DFT results

When monoclinic KNa₂N₉ (C2/m, #12) is calculated with r²SCAN+rVV10 (remark: doubtful: it includes the strain energy of another functional's geometry), the energy of mixing from NaN3 and KN3 in the C2/m structure is 5.376 meV/atom.